Computed values

* hexagonal NiB2 in P6/mmm: DFT (r2SCAN) εd of occupied Ni states -2.75 eV
* Hf4Mo3Mn5 in P-6m2: DFT (PBEsol) (remark: the magnetic order is undecided) magnetic moment per atom 0.0 μ_B/atom